Simulation summary

| crystal | space group | functional | remark | result |
|---|---|---|---|---|
| Cu$_3$Mo$_3$Ru$_2$ | R32 | DFT (PBEsol) | - | elastic stiffness coefficient c$_{33}$ 309.4 GPa; elastic stiffness coefficient c$_{44}$ 71.44 GPa; Poisson's ratio (Hill) 0.346; polycrystalline P-wave velocity 5.713 km s⁻¹; speed of sound (shear waves, polycrystal) 2.775 km s⁻¹; elastic Debye temperature θ$_D$ 388.7 K |
| Co$_4$MoNb$_5$ | P4/mmm | DFT (r2SCAN) | doubtful: a missing or small moment may come from starting with too little spin, or none | ΔE$_f$ 0.06 eV per atom |
| ErZrCo2 | Amm2 | DFT (PBEsol) | - | magnetic moment per atom 0.71 μ_B/atom |
| CdIr$_5$La$_2$Pt | Cm | DFT (r2SCAN) | - | distance from lanthanum to the closest atom in its first coordination shell 3.002 angstrom; maximum first-shell bond length around lanthanum 3.936 angstrom |
| HNbS$_2$ | R3m | r2SCAN+D3(BJ) | - | volume per atom 15.0 Å^3/atom |
| ordered In$_{0.5}$Al$_{0.5}$Se | I$\bar{4}$2d | DFT (PBEsol) | - | volume per atom 26.4 Å^3/atom |
| ordered Hf$_{1.5}$Zr$_{0.5}$C | Pm | WC | - | density of states within about 0.2 eV of the Fermi energy 0.540 states/eV per atom |
| RuSb$_4$ | C222$_1$ | optB88-vdW | - | volume per atom 27.2 Å^3/atom |